First-principles data

We ran optB88-vdW//r2SCAN+rVV10 on the reaction O-[C5H13O2Si]* + Ru(EtCp)(dmpd) → O-Ru(EtCp)* + [C5H13O2Si]dmpd (Ru(EtCp)(dmpd) = (2,4-dimethylpentadienyl)(ethylcyclopentadienyl)ruthenium) at a full inhibitor layer of trimethoxy(propyl)silane (bound by Si(nPr)(OMe)3 + H* → SiC5H13O2* + CH4O; 2.8 per nm²), less one molecule per cell, on amorphous SiO<sub>2</sub> with 4.1 OH/nm² (1.45 nm² cell) (remark: not checked against measurements; a higher saddle may lie on the way; from a constrained structure, not a true saddle; one patch of a glass that a learned potential made; the slab has a lower form) and found that its TS energy relative to separated reactants is 1.79 eV and its activation energy from the adsorbed state is 3.02 eV.
When the reaction HfCp(NMe2)3 → Hf(C5H5)(NMe2)2* + NMe2* (HfCp(NMe2)3 = (cyclopentadienyl)tris(dimethylamido)hafnium) at a full inhibitor layer of HCOOH (bound by HCOOH → CHO2* + ½ H2; 7.6 per nm²), less one molecule per cell, on bare Ru(0001) (1.57 nm² cell) is calculated with rev-vdW-DF2//r2SCAN+rVV10 (remark: not checked against measurements; an unconfirmed saddle; the inhibitors move aside, over an unknown barrier), the TS energy relative to separated reactants is 1.28 eV, the activation energy from the adsorbed state is 2.16 eV and the ΔE<sub>TS</sub>, inhibited minus uninhibited surface, each at its best site is 3.05 eV.
When the reaction [C2H2N3]* + Mo(CO)6 → [C2H2N3]Mo(CO)5* + CO at a full inhibitor layer of 1,2,4-triazole (bound by triazole + NH2* → C2H2N3* + NH3; 3.4 per nm²) on amorphous Si<sub>3</sub>N<sub>4</sub>, surface groups: 4.3 NH<sub>2</sub>/nm² + 4.3 NH/nm² (1.16 nm² cell) is calculated with ωB97M-V//r2SCAN+rVV10 (remark: not checked against measurements; its edge-sharing tetrahedra may be unusually reactive; one patch of a glass that a learned potential made; the slab has a lower form), the TS energy relative to separated reactants is 0.53 eV, the activation energy from the adsorbed state is 1.28 eV, the ΔE<sub>r</sub> for forming the adsorbed products from the non-interacting reactants is -0.23 eV and the ΔE<sub>rxn</sub> (separated reactants → separated products) is -0.03 eV.
We ran rev-vdW-DF2//r2SCAN+rVV10 on the reaction MoOF4 → MoF4* + O* at a full inhibitor layer of bis(dimethylamino)dimethylsilane (bound by SiMe2(NMe2)2 → SiC4H12N* + C2H6N*; 1.3 per nm²), less one molecule per cell, on bare W(110) surface (1.48 nm² cell) (remark: not checked against measurements) and found that its TS energy relative to separated reactants is -3.93 eV, its ΔE<sub>TS</sub>, inhibited minus uninhibited surface, each at its best site is -0.34 eV and its ΔE<sub>r</sub> for forming the adsorbed products from the non-interacting reactants is -4.69 eV.